Computed values

HSE06 run on Al5As3Se3 [Pmm2], carriers: holes (remark: or more) finished: hole mass in HSE06, in the heaviest direction = 50 mₑ